Calculated properties

Within DFT (r2SCAN), Ti2Mn2Sn in Cmmm is found to have a magnetisation of 0.55 T and a spin polarisation at Fermi level of -39 %.

Rh₅CuZn₄ in #123 was studied in DFT (r2SCAN), where its magnetisation equals 0.091 T and its spin polarisation at Fermi level equals -37 %.

Within DFT (r2SCAN), Yb₅Si₃ in #193 is found to have a magnetisation of 0.081 T and a spin polarisation at Fermi level of -73 %.

Within r²SCAN+rVV10, NaBeTiTe3 in P21/m is found to have a magnetisation of 0.074 T and a spin polarisation at Fermi level of 100 %.

BaCr(BO₃)₂ in #2 was studied in r²SCAN+U, where its magnetisation equals 0.20 T.

K₂PuF₇ in #15 was studied in r²SCAN+U, where its magnetisation equals 0.23 T.

Fe₂Ti₃V(PO₄)₆ in #1 was studied in r²SCAN+U, where its magnetisation equals 0.13 T.

Within r²SCAN+U+rVV10, Li₂MnBr₆ in #148 is found to have a magnetisation of 0.16 T.

Within DFT (r2SCAN), ScFe₆In₆ in #71 is found to have a magnetisation of 0.77 T and a spin polarisation at Fermi level of -37 %.

TaMnPt₆ in #123 was studied in DFT (r2SCAN), where its magnetisation equals 0.47 T and its spin polarisation at Fermi level equals 7 %.

Ba₃CrNp₂O₉ in #164 was studied in DFT (r2SCAN), where its magnetisation equals 0.10 T.

Within DFT (r2SCAN), Cs₃Rb₂PuF₉ in #164 is found to have a magnetisation of 0.12 T.

Rh₂PdSn in #139 was studied in DFT (r2SCAN), where its magnetisation equals 0.13 T and its spin polarisation at Fermi level equals -31 %.

Pt₂NiAl in #225 was studied in DFT (r2SCAN), where its magnetisation equals 0.092 T and its spin polarisation at Fermi level equals -44 %.

Within DFT (r2SCAN), Fe6AlSi in Cmmm is found to have a magnetisation of 1.80 T and a spin polarisation at Fermi level of 18 %. As measured, Fe3Al0.5Si0.5 (alloy, Fm-3m) has a saturation moment per atom of 1.18 μB (spontaneous magnetisation at 300 K, vibrating sample magnetometer).

Within r²SCAN+U, Rb₂U₃MoO₁₂ in #12 is found to have a magnetisation of 0.071 T.

Within DFT (r2SCAN), Eu₅Mn₂O₁₂ in #12 is found to have a magnetisation of 1.63 T and a spin polarisation at Fermi level of 100 %.

Within r²SCAN+rVV10, La10Ga5Cl4 in I4/mcm is found to have a magnetisation of 0.004 T and a spin polarisation at Fermi level of -9 %.

Within DFT (r2SCAN), CdNpTiO₆ in #163 is found to have a magnetisation of 0.099 T.

Within r²SCAN+U, RbPu4O12 in P-1 is found to have a magnetisation of 0.27 T.

Within r²SCAN+rVV10, Tl3PuSb2Se6 in C2/m is found to have a magnetisation of 0.17 T.

TaFeCoSn in #216 was studied in DFT (r2SCAN), where its magnetisation equals 0.41 T and its spin polarisation at Fermi level equals 78 %.

Within DFT (r2SCAN), CuAmOS in #129 is found to have a magnetisation of 1.10 T and a spin polarisation at Fermi level of 100 %.

BaSrAl in #63 was studied in DFT (r2SCAN), where its magnetisation equals 0.047 T and its spin polarisation at Fermi level equals -10 %.